Computed values

When the reaction O-[C10H23Si]* + Ru(EtCp)2 → O-Ru(EtCp)* + [C10H23Si]EtCp (Ru(EtCp)2 = bis(ethylcyclopentadienyl)ruthenium) at a full inhibitor layer of (dimethylamino)dimethyl(octyl)silane (bound by SiMe2(nOct)(NMe2) + H* → SiC10H23* + C2H7N; 2.8 per nm²), less one molecule per cell, on amorphous SiO2 with 4.1 OH per nm² (1.45 nm² cell) is calculated with r2SCAN+rVV10 (remark: not checked against measurements; from a constrained structure, not a true saddle; one patch of a glass that a learned potential made; the reference layer relaxed to a lower form; the slab has a lower form), the transition-state energy (relative to the separated reactants) is 4.68 eV and the activation barrier (from the adsorbed state) is 5.51 eV. When the reaction HfCp2Cl2 → C10H9Cl2Hf* + H* (by C-H scission; HfCp2Cl2 = dichlorobis(cyclopentadienyl)hafnium) on clean (0001) facet of Co (0.84 nm² cell) is calculated with optB88-vdW//r2SCAN+rVV10 (remark: r2SCAN+rVV10 missed its lab check on barriers), the transition-state energy (relative to the separated reactants) is -0.73 eV. We ran optB88-vdW//r2SCAN+rVV10 on the reaction Hf(NEtMe)4 → Hf(NEtMe)3* + NEtMe* (with further changes of bonds; Hf(NEtMe)4 = tetrakis(ethylmethylamido)hafnium) on wurtzite-phase ZnO(0001) hydroxylated to a coverage of 5.6 bridge-bonded OH per nm² (1.08 nm² cell) (remark: r2SCAN+rVV10 missed its lab check on barriers; crowded by its periodic images; the polar slab has an unscreened field) and found that its transition-state energy (relative to the separated reactants) is -2.59 eV. When the reaction O-H* + MoO2Cl2 → O-MoO2Cl* + HCl at a full inhibitor layer of pinacolborane (bound by HBpin + H* → BC6H12O2* + H2; 2.7 per nm²) on amorphous Al2O3 with 7.2×10¹⁴ OH/cm² (1.11 nm² cell) is calculated with rev-vdW-DF2//r2SCAN+rVV10 (remark: not checked against measurements; from a constrained structure, not a true saddle; one patch of a glass that a learned potential made; the slab has a lower form), the transition-state energy (relative to the separated reactants) is 0.61 eV and the activation barrier (from the adsorbed state) is 1.11 eV. We ran optB88-vdW//r2SCAN+rVV10 on the reaction MoF6 → MoF6* (between the inhibitors) at a full inhibitor layer of butanal (bound by butanal → C4H7O* + ½ H2; 5.9 per nm²), less one molecule per cell, on clean (110) facet of Mo (1.54 nm² cell) (remark: not checked against measurements; the top may be a constrained point on the way into the layer) and found that its transition-state energy (relative to the separated reactants) is -0.99 eV. When the reaction O-H* + HfCl4 → O-HfCl3* + HCl at a full inhibitor layer of 1,2,4-triazole (bound by triazole + OH* → C2H2N3* + H2O; 4.2 per nm²), less one molecule per cell, on amorphous HfO2 with 6.7×10¹⁴ OH/cm² (1.19 nm² cell) is calculated with rev-vdW-DF2//r2SCAN+rVV10 (remark: not checked against measurements; an unconfirmed saddle; one patch of a glass that a learned potential made), the transition-state energy (relative to the separated reactants) is -0.04 eV, the activation barrier (from the adsorbed state) is 1.21 eV and the shift of the transition-state energy by the inhibitor (inhibited less uninhibited surface, each at its best site) is 1.28 eV. We ran optB88-vdW//r2SCAN+rVV10 on the reaction HfCl4 → HfCl3* + Cl* at a full inhibitor layer of aniline (bound by aniline → C6H6N* + ½ H2; 3.4 per nm²) on pristine W-terminated WC(0001) surface (0.88 nm² cell) (remark: not checked against measurements; the inhibitors move aside, over an unknown barrier; the layer has a lower form) and found that its transition-state energy (relative to the separated reactants) is 0.15 eV, its activation barrier (from the adsorbed state) is 1.15 eV and its reaction energy (from the separated reactants to the adsorbed products) is -1.98 eV. When the reaction Si-H* + MoCl5 → Si-Cl* + MoHCl4 at a full inhibitor layer of (dimethylamino)trimethylsilane (bound by SiMe3(NMe2) + H* → SiC3H9* + C2H7N; 3.4 per nm²), less one molecule per cell, on Si(100)-(2×1), with one OH and one H on each dimer, and every OH on the same side of the row (1.18 nm² cell) is calculated with r2SCAN+rVV10 (remark: not checked against measurements; an unconfirmed saddle), the transition-state energy (relative to the separated reactants) is 0.36 eV and the shift of the transition-state energy by the inhibitor (inhibited less uninhibited surface, each at its best site) is 0.77 eV. When the reaction [C2H6N]* + Ru(cymene)(chd) → [C2H6N]Ru(cymene)* + chd (Ru(cymene)(chd) = (1,3-cyclohexadiene)(p-cymene)ruthenium) at a full inhibitor layer of bis(dimethylamino)dimethylsilane (bound by SiMe2(NMe2)2 → SiC4H12N* + C2H6N*; 1.1 per nm²), less one molecule per cell, on clean TiN(100) (1.78 nm² cell) is calculated with rev-vdW-DF2//r2SCAN+rVV10 (remark: not checked against measurements; from a constrained structure, not a true saddle; its electronic state is in doubt), the transition-state energy (relative to the separated reactants) is 2.83 eV and the activation barrier (from the adsorbed state) is 3.95 eV. We ran r2SCAN+rVV10 on the reaction Ta(NtBu)(NMe2)3 → C10H26N4Ta* + H* (by C-H scission; Ta(NtBu)(NMe2)3 = (tert-butylimido)tris(dimethylamido)tantalum) at a full inhibitor layer of butanethiol (bound by BuSH → C4H9S* + ½ H2; 6.1 per nm²) on clean (110) facet of W (1.48 nm² cell) (remark: not checked against measurements; from a constrained structure, not a true saddle) and found that its transition-state energy (relative to the separated reactants) is 6.09 eV, its activation barrier (from the adsorbed state) is 6.68 eV and its shift of the transition-state energy by the inhibitor (inhibited less uninhibited surface, each at its best site) is 10.12 eV. When the reaction Ge-H* + MoCl5 → Ge-MoCl4* + HCl at a full inhibitor layer of (dimethylamino)trimethylsilane (bound by SiMe3(NMe2) + H* → SiC3H9* + C2H7N; 3.3 per nm²), less one molecule per cell, on Si0.5Ge0.5(100) with OH on the Si end and H on the Ge end of each dimer, placed on alternate sides of the row (1.22 nm² cell) is calculated with rev-vdW-DF2//r2SCAN+rVV10 (remark: not checked against measurements; an electron may have moved between the precursor and the surface; from a constrained structure, not a true saddle; one random arrangement of the alloy), the transition-state energy (relative to the separated reactants) is 0.83 eV, the activation barrier (from the adsorbed state) is 1.83 eV and the shift of the transition-state energy by the inhibitor (inhibited less uninhibited surface, each at its best site) is 1.44 eV. We ran optB88-vdW//r2SCAN+rVV10 on the reaction [C9H15N2]* + Ru(EtCp)2 → EtCp* + [C9H15N2]Ru(EtCp)* (Ru(EtCp)2 = bis(ethylcyclopentadienyl)ruthenium) at a full inhibitor layer of 1,3-diisopropylimidazol-2-ylidene (bound by IiPr → C9H15N2* + ½ H2; 1.9 per nm²) on clean (0001) facet of Ru (1.57 nm² cell) (remark: not checked against measurements; from a constrained structure, not a true saddle) and found that its transition-state energy (relative to the separated reactants) is 5.52 eV and its activation barrier (from the adsorbed state) is 6.42 eV.